r²SCAN predicts that Cs2PuF6 [P-3m1] has a formation enthalpy of -3.6 eV per atom.

r²SCAN gives Br1 Li5 O6 [C2/m] a calculated bandgap of 2.1 eV.

r²SCAN predicts that Li3LuSb2 [P-3m1] has a Lu 5d PDOS per atom integrated over occupied states of 2.0, a Lu 4f PDOS per atom integrated over occupied states of 14, an occupied Lu 4f band centre relative to the VBM of -6.16 eV, a Sb 5s PDOS per atom integrated over occupied states of 1.6, an occupied Sb 5s band centre relative to the VBM of -9.72 eV and a Sb 5p PDOS per atom integrated over occupied states of 4.4.

r²SCAN gives Cu1 Pd2 Sb1 [Fm-3m] a reflectivity at 450 nm of 45 %, a reflectivity at 550 nm of 42 %, a reflectivity at 633 nm of 39 % and a reflectivity at 650 nm of 39 %.